Simulation summary

A neutral Mg-site vacancy ($\mathrm{V_{Mg}}$) in tetragonal RbMg$_{4}$P$_{2}$As (space group P4/mmm, #123) (32-atom cell) was studied in DFT (r2SCAN), where its avg. 1NN radial relaxation around the defect (+ outward, − inward) equals 0.077 Å and its largest host-atom relaxation distance equals 0.170 Å. Within PBEsol+SOC, tetragonal ordered CoGa$_{0.75}$Al$_{0.25}$ (space group P4/mmm, #123) is found to have a calculated band-gap energy of 0.00 eV. The (100) facet of tetragonal NaLi$_{2}$AgI$_{4}$ (space group I$\bar{4}$2m, #121) (16.5 Å film) was studied in SG4, where its CBM depth below vacuum equals 3.25 eV. Within DD-r²SCANH, Co at the Ni position ($\mathrm{Co_{Ni}}$) in O1-nickel dioxide (space group P$\bar{3}$m1, #164) (1 in 9) is found to have a calculated widest gap in the density of states around E$_{F}$ of 1.821 eV, a calculated electronic gap between occupied and empty levels of 1.821 eV, a net magnetic moment of the simulation cell (spin only) of 1 Bohr magnetons and a largest atomic spin magnetic moment of 0.967 Bohr magnetons. The (100) surface of VO2 (space group I4/m) (15.0 Å film) was studied in HSE03, where its largest atomic spin magnetic moment equals 1.081 Bohr magnetons. P at the S position ($\mathrm{P_{S}}$) (8-fold site) in hexagonal Rb$_{6}$HgS$_{4}$ (space group P6$_{3}$mc, #186) (1 in 16) was studied in DFT-PBEsol, where its substitution energy E$_{sub}$ equals 2.84 eV. monoclinic In$_{5}$Sn$_{2}$ (space group C2/m, #12) was studied in DFT (r2SCAN) (remark: doubtful), where its D(E) averaged from about 0.2 eV below to about 0.2 eV above E$_{F}$ equals 0.422 states/eV per atom. The (110) facet of monoclinic PtNiZn$_{3}$ (space group C2/c, #15) (8.2 Å film) was studied in DFT (r2SCAN), where its D(E) averaged from about 0.2 eV below to about 0.2 eV above E$_{F}$ equals 0.350 states/eV per atom. A neutral Se-on-Mg antisite defect ($\mathrm{Se_{Mg}}$) in tetragonal MgAl$_{2}$Se$_{4}$ (space group P$\bar{4}$2m, #111) (28-atom cell, from the pure elements) was studied in DFT (r2SCAN), where its E$_{f}$ equals 4.34 eV. triclinic SrCaGe$_{4}$O$_{10}$ (space group P1, #1) was studied in evGW0@r²SCAN, where its calculated band-gap energy equals 5.26 eV. monoclinic Ni$_{3}$Te$_{2}$Se$_{4}$ (space group C2/m, #12) was studied in SevenNet-l3i5 (machine-learned potential), where its G$_{VRH}$ equals 19.77 GPa, its VRH Young's modulus equals 55.15 GPa, its ν$_{VRH}$ equals 0.395, its longitudinal wave speed c$_{L}$ in a polycrystal equals 4.017 km/s, its transverse sound velocity v$_{t}$ of the polycrystalline aggregate equals 1.673 km/s and its elastic-constant Debye temperature T$_{D}$ equals 209.3 K. Within DFT-PBEsol, a neutral C-site vacancy ($\mathrm{V_{C}}$) (next to 6 Mo) in trigonal TaWMo$_{2}$C$_{4}$ (space group P3m1, #156) (32-atom cell) is found to have a D(E) averaged from about 0.4 eV below to about 0.4 eV above E$_{F}$ of 0.368 states/eV per atom. monoclinic BaPt$_{2}$Sb$_{2}$ (space group C2/m, #12) was studied in DFT (r2SCAN), where its D(E) averaged from about 0.4 eV below to about 0.4 eV above E$_{F}$ equals 0.486 states/eV per atom. Within DFT (r2SCAN), tetragonal LaZr$_{8}$ (space group I4/mmm, #139) is found to have an average volume per atom of 24.3 Å^3/atom. A neutral Ge-on-S antisite (site 1 of 2) in La4GeAsS2 (space group P2/m) (32-atom cell, from the pure elements) was studied in DFT (r2SCAN), where its E$_{f}$ equals 3.33 eV. The (100) facet of orthorhombic Y$_{2}$Ge$_{5}$ (space group Pmmn, #59) (9.7 Å film) was studied in vdW-DF-cx, where its workfunction equals 3.79 eV. Within HSE06+D3, an ultrathin sheet of rhombohedral HfZr$_{2}$S$_{6}$ (space group R$\bar{3}$, #148) (2 layers) is found to have a CBM depth below vacuum of 5.07 eV. Within DFT (r2SCAN), the (100) facet of monoclinic K$_{2}$HOBr (space group P2$_{1}$/m, #11) (12.6 Å film) is found to have a CBM depth below vacuum of 0.67 eV. monoclinic ZrTiN (space group C2/m, #12) was studied in PET-OMat-S (machine-learned potential), where its average volume per atom equals 14.5 Å^3/atom. Within PET-OMat-S (machine-learned potential), a neutral Al vacancy (7-fold site) in SrCu2Al3 (space group Cmcm) (24-atom cell, from the pure elements) is found to have an E$_{f}$ of 1.48 eV. Within HISS, the (010) surface of In3GaP3Sb (space group Amm2) (8.4 Å film) is found to have an ionization potential (IP) of 5.10 eV. Cu2SeTe (space group I-42d) was studied in vdW-DF-cx (remark: doubtful: it includes the strain energy of another functional's geometry), where its ΔH$_{f}$ equals 0.00 eV per atom. cubic Sr$_{3}$InO (space group Pm$\bar{3}$m, #221) was studied in SevenNet-l3i5 (machine-learned potential), where its G$_{VRH}$ equals 21.18 GPa, its VRH Young's modulus equals 53.50 GPa, its stiffness matrix element C11 equals 61.99 GPa, its stiffness matrix element C12 equals 25.44 GPa, its stiffness matrix element C44 equals 23.37 GPa and its ν$_{VRH}$ equals 0.263. Within hybrid DFT (HSE06), cubic CuCr$_{2}$Se$_{4}$ (space group Fd$\bar{3}$m, #227) is found to have a calculated band-gap energy of 0.00 eV. As measured, CuCr2Se4 (Fd-3m) has a band gap of 0 eV (spinel, metallic, no gap). Sr at the Ba position ($\mathrm{Sr_{Ba}}$) in orthorhombic BaMgLa$_{2}$O$_{5}$ (space group Immm, #71) (1 in 5) was studied in r²SCAN+SOC, where its substitution energy E$_{sub}$ equals 0.35 eV. Within optPBE-vdW, MgHf4Zn5 (space group P4/mmm) (remark: doubtful: it includes the strain energy of another functional's geometry) is found to have a ΔH$_{f}$ of -0.15 eV per atom. trigonal RuIr$_{2}$Si$_{2}$ (space group P$\bar{3}$m1, #164) was studied in DFT-PBEsol, where its B$_{0}$ equals 256 GPa. Within hybrid DFT (HSE06), the (100) facet of monoclinic Sr$_{2}$ZnNAs (space group P2$_{1}$/m, #11) (13.0 Å film) is found to have a surface formation energy of 0.59 J/m2. Within OFR2, a neutral Al-site vacancy ($\mathrm{V_{Al}}$) (site 3 of 4) in monoclinic ordered Sc$_{0.5}$Al$_{0.5}$N (space group Pm, #6) (32-atom cell, from the pure elements) (remark: doubtful: it includes the strain energy of another functional's geometry) is found to have an E$_{f}$ of 8.30 eV. monoclinic WMoS$_{3}$Se (space group C2/m, #12) was studied in HSEsol, where its conduction-band effective mass equals 0.52 mₑ. Within WC, Ga at the Zn position ($\mathrm{Ga_{Zn}}$) in monoclinic Y$_{2}$ZnO$_{4}$ (space group C2/m, #12) (1 in 4) is found to have a calculated widest gap in the density of states around E$_{F}$ of 1.790 eV and a calculated electronic gap between occupied and empty levels of 0.042 eV. Sb at the Ge position ($\mathrm{Sb_{Ge}}$) in hexagonal Co$_{6}$SiGe$_{2}$ (space group P$\bar{6}$2m, #189) (1 in 6) was studied in DFT (r2SCAN), where its D(E) averaged from about 0.4 eV below to about 0.4 eV above E$_{F}$ equals 0.762 states/eV per atom, its spin polarisation of the electronic states near the Fermi level equals -66.79 %, its net magnetic moment of the simulation cell (spin only) equals 21.01 Bohr magnetons and its largest atomic spin magnetic moment equals 1.409 Bohr magnetons.